{"formula": "Al-site Si at the commensurate Al3Sc(111)/TiN(111) heterointerface, N-terminated on the TiN side", "case": "0.87 nm² of interface per solute atom, surface cell ratio 1:4, relative rotation 0°, residual TiN strain -3.4% / -3.4%", "xc": "r²SCAN", "remark": "not checked against measurements; an idealized interface, with no sites tried inside the TiN; the conductor would break within itself first", "E_seg^FS, substitutional solute from bulk Al3Sc to the Al3Sc fracture surface (negative = bound) [eV]": -0.57}